Computed values

| formula | symmetry | theory | remark | formation energy referenced to the I4/mmm phases of YRh₂B₂C and YRh₂Ga₂C [meV atom⁻¹] |
|---|---|---|---|---|
| YRh2GaBC | Fmm2 | DFT-HSE06 | doubtful: the cell and its end members may not have kept one structure | -8.579 |
| Y2Rh4Ga3BC2 | Amm2 | PET-MAD-S 1.6 (machine-learned potential) | doubtful: the cell and its end members may not have kept one structure | 45.19 |